formula	space group	case	functional	remark	result
Mo3ReS4Se4	Pm	+2.4% biaxial strain in the (001) plane	r²SCAN+D3(BJ)	-	DOS within ~0.4 eV of E_F 0.260 states/eV per atom; energy difference ΔE with respect to the unstrained lattice 11.76 meV per atom; average in-plane normal stress (+ tensile, − compressive) 4.077 GPa
Nb2MoO6	P42/mnm	-2.25% uniaxial strain along [001], other dimensions held	r²SCAN	-	DOS within ~0.4 eV of E_F 0.350 states/eV per atom; energy difference ΔE with respect to the unstrained lattice 7.856 meV per atom; stress along the uniaxial loading direction (positive for tension) -9.586 GPa
WMo5N6	C2/m	-1% uniaxial strain along [010]	GGA-PBEsol	-	DOS within ~0.4 eV of E_F 0.460 states/eV per atom; energy difference ΔE with respect to the unstrained lattice 1.546 meV per atom; stress along the uniaxial loading direction (positive for tension) -5.062 GPa
Pb9Si7	Cm	on the lattice of Sn9Si7	AM05	-	DOS within ~0.4 eV of E_F 0.469 states/eV per atom
Hf2Zr2NbO10	R-3m	-	GGA-PBEsol	doubtful	DOS within ~0.4 eV of E_F 0.267 states/eV per atom
Hf3Nb3CN5	P4mm	-	GGA-PBEsol	-	DOS within ~0.4 eV of E_F 0.370 states/eV per atom
Ni4Cu3In7	P3m1	at 20 GPa	GGA-PBEsol	doubtful	DOS within ~0.4 eV of E_F 0.718 states/eV per atom
W3TiS4Se4	P-6m2	-	PBE+D3(BJ)	-	DOS within ~0.4 eV of E_F 0.239 states/eV per atom